| crystal | symmetry | system | functional | nearest-neighbour Sr–Se distance, charge state -1 [Å] | off-center distance of the Sr dopant, charge state -1 [Å] |
|---|---|---|---|---|---|
| rhombohedral Bi2Se3 | R-3m | Sr on Bi's site | HSE06 | 3.03 | 0.02 |